Calculated properties

- SnGe(111) surface (space group No. 216): r²SCAN+rVV10 E<sub>surf</sub> 1.15 J/m^2
- Sr<sub>15</sub>Co<sub>8</sub>SnNb<sub>8</sub>O<sub>48</sub>(22-1) surface (space group No. 5), no spin: r²SCAN+U (remark: may be polar) E<sub>surf</sub> 1.74 J/m^2
- Dy<sub>3</sub>Ag<sub>6</sub>Sn<sub>5</sub>(130) surface (space group No. 71): r²SCAN+rVV10 E<sub>surf</sub> 1.05 J/m^2
- Hg<sub>2</sub>SnS<sub>2</sub>Br<sub>2</sub>(001) surface (space group No. 14): r²SCAN+rVV10 E<sub>surf</sub> 0.31 J/m^2
- Au<sub>7</sub>CdAl<sub>2</sub>(110) surface (space group No. 139): r2SCAN E<sub>surf</sub> 0.87 J/m^2
- NbTe<sub>3</sub>(201) surface (space group No. 11): r²SCAN+rVV10 E<sub>surf</sub> 0.17 J/m^2
- NiGe(BO<sub>3</sub>)<sub>2</sub>(10-14) surface (space group No. 148): r²SCAN+U+rVV10 E<sub>surf</sub> 1.20 J/m^2
- zinc orthosilicate-III(310) surface: r2SCAN E<sub>surf</sub> 0.91 J/m^2
- Y<sub>12</sub>Cu<sub>5</sub>Sb(011) surface (space group No. 71): r2SCAN (remark: perhaps lowered by a distortion) E<sub>surf</sub> 1.05 J/m^2
- MnCr<sub>2</sub>O<sub>8</sub>(0001) surface (space group No. 147): r²SCAN+rVV10 E<sub>surf</sub> 0.16 J/m^2
- CuCdIn<sub>4</sub>(110) surface (space group No. 124): r2SCAN E<sub>surf</sub> 0.47 J/m^2
- Hg<sub>2</sub>GeTe<sub>4</sub>(001) surface (space group No. 82): r²SCAN+rVV10 E<sub>surf</sub> 0.33 J/m^2